DFT results

sublimation Ag3(C5ClF6N2)3(s) → Ag3(C5ClF6N2)3(g) (C5ClF6N2 has SMILES FC(F)(F)c1n[n-]c(C(F)(F)F)c1Cl), molecular crystal, space group Pbca, 8 formula units per primitive cell, an ordered model of a disordered crystal by rev-vdW-DF2 (remark: this method missed its lab check on differences between like compounds; this functional's sublimation energies depend on the pseudopotentials) => sublimation energy at 0 K without ZPE 186.9 kJ/mol, molar enthalpy of sublimation at T = 298 K, taken as the electronic sublimation energy minus 2RT 182.0 kJ/mol, negative of the intermolecular contribution to the lattice energy (−U_inter) 195.5 kJ/mol, molecular relaxation energy (gas-phase minimum minus isolated molecule at its crystal geometry) -8.6 kJ/mol
solid Cd(C6H12N2)(Me)2 (C6H12N2 has SMILES C1CN2CCN1CC2), Pnma molecular crystal, 4 f.u. per primitive cell by r²SCAN-D4//rev-vdW-DF2 (remark: the same calculation in rev-vdW-DF2 missed its lab check on differences between like compounds) => sublimation energy at 0 K without ZPE 110.9 kJ/mol, enthalpy of sublimation at 298 K 105.7 kJ/mol, DFT-D4 dispersion term in the electronic sublimation energy 52.2 kJ/mol